* gas-phase reaction BMe2(OtBu) → BMe(OtBu) + Me: a collision-limit estimate on ωB97M-V//PBE0-D3(BJ) (remark: not checked against measurements) upper-limit estimate of log10(k∞ / s⁻¹) at T = 200 °C -28.1, upper-limit estimate of log10(k∞ / s⁻¹) at T = 300 °C -19.9, upper-limit estimate of log10(k∞ / s⁻¹) at T = 400 °C -14.2
* stack of orthorhombic Hf0.5Zr0.5O2 between W(001) electrodes, interface number 2: HSE (remark: one small model of the interface; this method failed its lab check on electron barriers) valence band offset between the electrode Fermi level and the oxide VBM 3.98 eV
* a-Ta2O5 (4.7 OH/nm²), reaction O-H* + Ru(EtCp)2 → O-Ru(EtCp)* + EtCpH (Ru(EtCp)2 = bis(ethylcyclopentadienyl)ruthenium) at a full inhibitor layer of aniline (bound by aniline + OH* → C6H6N* + H2O; 3.9 per nm²), less one molecule per cell,, surface cell area 1.27 nm², p = 10 Pa: transition-state theory on ωB97M-V//r²SCAN+rVV10 (remark: not checked against measurements; from a constrained structure, not a true saddle; one patch of a glass that a learned potential made; the slab has a lower form; with estimated vibrations) log10 of the rate constant of the reverse reaction in s⁻¹ at 250 °C 12.7
* Gd-substituted wurtzite GaN (16.7% cation-site substitution), 0 GPa, Ga40Gd8N48 quasirandom supercell, single configuration, one polar domain: GGA-PBEsol (remark: the same calculation in r2SCAN+rVV10 missed its lab check) piezoelectric coefficient d33 7.1 pm/V, piezoelectric coefficient d31 -3.3 pm/V, piezoelectric coefficient d15 -4.7 pm/V, film piezoelectric modulus d33,f under substrate clamping, along c 4.43 pm/V
* gas-phase ion-pair dissociation e⁻ + GaOCl → GaCl⁺ + O⁻ + e⁻: r²SCAN-D4//ωB97X-D3(BJ) (remark: not checked against measurements) thermochemical threshold at 0 K 11.59 eV
* SiH2(NMe2)2 adsorbed on Si0.5Ge0.5(100)-(2×1), with one H on each dimer atom, coverage 0.82 × 10¹⁴ cm⁻², molecular state: r²SCAN+rVV10 (remark: one random arrangement of the alloy) closest nonbonded contact between adsorbate Si and surface H 2.89 Å
* trigonal Te in P3121, #152, substitutional tin impurity (Sn_{Te}): HSE distance between Sn and its nearest neighbor Te in the 0 charge state 2.88 Å, magnitude of the Sn displacement from its lattice site for defect charge 0 0.17 Å, distance between Sn and its nearest neighbor Te in the -1 charge state 2.90 Å, magnitude of the Sn displacement from its lattice site for defect charge -1 0.18 Å, distance between Sn and its nearest neighbor Te in the -2 charge state 2.92 Å, magnitude of the Sn displacement from its lattice site for defect charge -2 0.19 Å
* reaction MoI4(g) + SiH4(g) → Mo(SiH3)I3(g) + HI(g): transition-state theory with Eckart tunneling on PW6B95-D3(BJ)//ωB97X-D3(BJ) (remark: not checked against measurements) log10(k∞/cm³ molecule⁻¹ s⁻¹) at 100 °C -29.5, log10(k∞/cm³ molecule⁻¹ s⁻¹) at 200 °C -25.7, log10(k∞/cm³ molecule⁻¹ s⁻¹) at 300 °C -23.2, log10(k∞/cm³ molecule⁻¹ s⁻¹) at 400 °C -21.5
* wurtzite ZnO in P63mc, #186, complex formed by a tin-on-zinc substitution and an interstitial hydrogen atom (Sn_{Zn}–H_{i}), charge +1, Cs symmetry, local vibrational mode: the 3rd highest of 4, a bend or wag of H across its bond to O: PBEsol at r²SCAN's lattice mode frequency (harmonic) 795 cm^-1
* a-Al2O3 (7.2 OH/nm²), reaction O-H* + Ru(tmm)(CO)3 → O-Ru(CO)3(tmm·H)* (Ru(tmm)(CO)3 = tricarbonyl(trimethylenemethane)ruthenium) at a full inhibitor layer of (dimethylamino)trimethylsilane (bound by SiMe3(NMe2) + H* → SiC3H9* + C2H7N; 2.7 per nm²), surface cell area 1.11 nm², p = 10 Pa: transition-state theory on ωB97M-V//r²SCAN+rVV10 (remark: not checked against measurements; one patch of a glass that a learned potential made; the product can fall back, so it assumes a further step that takes 1 s; the slab has a lower form; with estimated vibrations) log10 of the site-normalized net reaction rate in s⁻¹ at 150 °C, with competing channels neglected -24.7, log10 of the site-normalized net reaction rate in s⁻¹ at 250 °C, with competing channels neglected -22.7, log10 of the site-normalized net reaction rate in s⁻¹ at 350 °C, with competing channels neglected -21.3
* clean Mo(110), ordered monolayer of the phosphonic acid C6H7O3P (R-PO(OH)2 → RPO3* + H2, R = phenyl), surface density 4.09 molecules per nm², 2 in each cell: optB88-vdW on rev-vdW-DF2 geometries (remark: this kind of calculation missed its lab check; such changes were mostly too negative; noisy by about 0.05 eV) WF shift vs. uncoated substrate -1.63 eV
* gas-phase dissociation SnMe(OH)3 → Sn(OH)3 + CH3: B2GP-PLYP-D3(BJ)//ωB97X-D3(BJ) (remark: not checked against measurements) bond dissociation energy D_0 2.88 eV
* reaction Rh(C2H4)2(Cp)* → Rh(cyclo[CCHCHCHCH])(C2H4)2* + H* on Rh(111) precovered with 5.1 H per nm², lateral cell area: 1.57 nm²: harmonic transition-state theory on rev-vdW-DF2 (remark: this method missed its lab check on clean surfaces' barriers; any barrier to entering the layer is left out; may be too fast, as any rise to the separated fragments isn't counted) log₁₀ of the reaction probability per gas-surface collision at 300 °C, without blocking by the layer 0.0
* Cu adatom on free-standing monolayer 2H-WS2: HSE q at EF = E_VBM + Eg/2 1 e, maximum stable charge state 1 e, q_min (stable charge states) 0.00 e
* amorphous phase of In-Ga-Zn-O with 2:1:1 cation stoichiometry, In atom (bonded to 6 O; 2.77 Å from the defect) at an O vacancy holding two H (charge +2; as one H on metal and a hydroxyl; the missing O was bonded to 1 In, 1 Ga and 1 Zn; nearest metals Ga at 1.8 Å, Zn at 2.1 Å, In at 2.1 Å, Ga at 3.0 Å and Zn at 3.6 Å): r²SCAN (remark: such values missed their lab check, which had only other elements; a learned potential made the glass; includes a lasting rearrangement of the glass; the sign means little, as η is near 1) ¹¹⁵In quadrupolar coupling constant C_Q -148 MHz, EFG tensor asymmetry 0.98
* MoS2 (4 layers, AbA BcB CaC BcB from bottom to top), site letters run upward through the stack, cations lowercase and anions uppercase: r²SCAN+rVV10 (remark: not checked against measurements) Eb per interface 22.05 meV/Å^2
* reaction Ni(CH3CH(CH3)NC(CH3)NC(CH3)CH3)(iPr-amd)* → Ni(iPr-amd)* + CH3CH(CH3)NC(CH3)NC(CH3)CH3* on Al/Ni-terminated NiAl(110), iPr-amd: N,N'-diisopropylacetamidinate: harmonic transition-state theory on r²SCAN+rVV10//rev-vdW-DF2 (remark: the same calculation in rev-vdW-DF2 missed its lab check on barriers) log10 k_fwd (s⁻¹) at 200 °C 3.5, log10 k_fwd (s⁻¹) at 300 °C 5.5, log10 k_fwd (s⁻¹) at 400 °C 6.8, log10 of the reverse reaction rate per site in s⁻¹ at unit coverages and 300 °C 1.7
* Gd-substituted polar orthorhombic Hf0.5Zr0.5O2 with Gd on 6.25% of cation sites and 1.56% of the O sites vacant to compensate it, lattice-matched to the polar phase's (111) plane under +2% biaxial strain, own minimum-energy orientation, cation disorder from a single Hf15Zr15Gd2O63 SQS: GGA-PBEsol (remark: not checked against measurements) pseudocubic lattice parameter, shortest axis 5.097 Å, intermediate edge length of the pseudocubic cell 5.120 Å, longest pseudocubic lattice parameter 5.298 Å
* gaseous Se(OH)(OMe)⁻, doublet, anion of: hydroxo(methoxo)selenium: ωB97X-D3(BJ) Hirshfeld charge q(Se) -0.17 e, Hirshfeld (stockholder) charge of coordinated OH -0.37 e, total Hirshfeld charge of the OCH₃ ligand -0.46 e, spin population (Hirshfeld) of the selenium atom 0.69, Hirshfeld spin density on the hydroxide ligand 0.15, Hirshfeld spin density on the methoxy group 0.16
* pair of neutral P and Hf atoms in vacuum, lowest electronic state found, unrestricted calculation: scalar-relativistic r²SCAN (remark: spin-contaminated, so the true ground state's may differ) net number of unpaired electrons at 1.3 Å 1, net number of unpaired electrons at 1.4 Å 1, net number of unpaired electrons at 1.5 Å 1
* N_O in amorphous In-Ga-Zn-O (In:Ga:Zn = 1:1:4), O site, d(O–Zn) = 1.87, 1.92, 1.93 Å and d(O–In) = 2.24 Å in the defect-free cell: DD-PBE0 (remark: a learned potential made the glass; not checked against measurements, and a related check on crystals missed; a single hole may be bound too weakly; one site in one model) effective U parameter (correlation energy) -0.06 eV
* the gas-phase dissociative ionization e⁻ + NCl2Br → NClBr + Cl⁺ + 2 e⁻: B2GP-PLYP-D3(BJ)//ωB97X-D3(BJ) (remark: not checked against measurements) thermochemical threshold at 0 K 14.35 eV
* CH2CCHCCH/NiSi(010) (Ni/Si-terminated, axis convention b < a < c): r²SCAN+rVV10//rev-vdW-DF2 (remark: the same calculation in rev-vdW-DF2 missed its lab check) ΔE_ads (negative for stable adsorption) -5.05 eV, ΔEf [CH4(g)/H2(g) reference] 5.29 eV
* O vacancy with 2 added H near the a-SiO2/a-InGaZnO4 interface (model 2), 1.7 Å deep in a-SiO2, measured from interface 1: r²SCAN (remark: one site in one model; includes a wider rearrangement of the stack; the passivant doesn't stay bonded at the defect; an unsure charge correction; its depth differs with its charge; not checked against measurements) binding energy of 2 H relative to free atoms (positive = bound), with the Fermi level at the valence band maximum of amorphous InGaZnO4 9.68 eV, total detachment energy of 2 H to free atoms, Fermi level at midgap of amorphous InGaZnO4 8.17 eV